DFT results

Li2TbYTe4 (P2/m); r²SCAN+rVV10; density: 5.62 g/cm³; energy above competing phases: 35 meV/atom
Bi2CrSiO8 (P21/m); r2SCAN meta-GGA; density: 5.99 g/cm³; energy above competing phases: 10 meV/atom; cohesive energy: 4.89 eV/atom
Mg3Ge2Se2 (R-3m); r²SCAN+rVV10; density: 3.84 g/cm³; energy above competing phases: 178 meV/atom; cohesive energy: 3.45 eV/atom
CsBiWO6 (Pnma); r2SCAN meta-GGA; density: 6.97 g/cm³; energy above competing phases: 39 meV/atom; cohesive energy: 4.92 eV/atom
wurtzite gallium monoarsenide (P63mc); r²SCAN+rVV10; density: 5.34 g/cm³; energy above competing phases: 12 meV/atom; cohesive energy: 3.48 eV/atom; vs observed: GaAs (F-43m): cohesive energy = 156 kcal/mol (four-coordinate structure); GaAs (zincblende, F-43m): density = 5.32 g/cm³ (300 K)
GdHfTaO6 (Pna21); HSE06 hybrid DFT; density: 8.90 g/cm³; energy above competing phases: 11 meV/atom
InGaI4 (Pnna); r²SCAN+rVV10; density: 4.80 g/cm³; energy above competing phases: -2 meV/atom; cohesive energy: 2.47 eV/atom
ScTiNb2C3N (R3m); r2SCAN meta-GGA; density: 6.20 g/cm³; energy above competing phases: 29 meV/atom; cohesive energy: 7.25 eV/atom; states at Fermi level: 0.24 per eV per atom